Calculated properties

With HSE06 hybrid DFT, we obtain for Rb2ThF6 (P-62m, No. 189) a net magnetic moment μ of 0.00 μ_B/atom.